Simulation summary

VMnRuGa [F-43m] was studied in r2SCAN, where its bulk modulus B0 equals 166 GPa.